Simulation summary

Q: What does PBEsol give for V_Cu-mediated Pt_Cu diffusion in Cu (path: the lowest for long-range travel) (remark: this method missed its lab check)?
A: The migration volume (positive if pressure raises the barrier) is 0.7 Å3, the dE_m/dε for in-plane biaxial strain, (111) plane (ε > 0 in tension, min. over orientations) is -29 meV/%, the rate of change of the diffusion barrier with equibiaxial tensile strain in the (111) plane, highest value over orientations is 10 meV/%, the (∂E_m/∂ε)_min over orientations, uniaxial stress along [100], tension positive is -74 meV/% and the maximum strain derivative of the migration barrier over orientations, uniaxial stress along [100] (tensile strain positive) is 35 meV/%.